| Formula | Symmetry | Theory | Mean atomic volume [Å³/atom] |
|---|---|---|---|
| LiBaSF | P4/nmm | r²SCAN+D4 | 20 |